First-principles data

With r2SCAN on HSE06 geometries, we obtain for a Nb substitutional on Mg in magnesium monoxide (charge state +1, S = 1, approximate D4h symmetry) a net spin on all the Mg atoms of 0.05 electrons, a net spin on all the Nb atoms of 1.49 electrons and a net spin on all the O atoms of 0.46 electrons.
Calculations on the complex formed by a Mg substitutional on Zr and a Ti substitutional on Zr in monoclinic zirconium(IV) oxide (q = -1, S = 1/2, approximately C1 symmetry) with PBEsol on HSE06 geometries (remark: this charge is never the stable one) yield a net spin on all the Mg atoms of 0.00 electrons, a net spin on all the O atoms of 1.04 electrons, a net spin on all the Ti atoms of 0.00 electrons and a net spin on all the Zr atoms of -0.04 electrons.